Formula & System & Method & Remark & Fermi contact coupling of 1H at the atom carrying the most spin, charge state 0 [MHz] \\
\hline
H interstitial near the amorphous HfO2/amorphous SiO2 interface & 3.4 Å into the amorphous SiO2 from interface 1, bonded to 1 O at charge +1, bonded to 1 Si at charge -1 & hybrid DFT (HSE06) & one site in one model; this method missed its lab check & 1285.1 \\